DFT results

- the reaction Mo((CH3)3CN)2Cl2* → Mo(CH3C(CH2)(CH3)N)((CH3)3CN)Cl2* + H* on Mo(110) precovered with 5.7 CH3 per nm², 1.75 nm² cell: r²SCAN+rVV10//rev-vdW-DF2 (remark: the same calculation in rev-vdW-DF2 missed its lab check on clean surfaces' barriers) apparent activation barrier, referenced to the gas-phase reactant -1.98 eV, change in transition-state energy from the clean surface, with both energies relative to the gas 3.41 eV
- the reaction (CH3)2NNH2* → N(CH3)2* + NH2* on Ru(0001) precovered with 2.9 CH2CHCH2 per nm², 1.02 nm² cell: RPBE//rev-vdW-DF2 (remark: any barrier to entering the layer is left out) apparent activation barrier, referenced to the gas-phase reactant 1.11 eV
- (CH₃)₂NNH₂(ads) → CH₃N(CH₂)NH₂(ads) + H(ads) on Rh(111) at a CH₂CHCH₂ precoverage of 3.0 nm⁻², 1.01 nm² cell: RPBE//rev-vdW-DF2 (remark: the barrier may be too high, as the path starts above the reactants' lowest state; the layer rearranges into a higher form than its reference, and a lower one may exist; any barrier to entering the layer is left out) apparent activation barrier, referenced to the gas-phase reactant 2.12 eV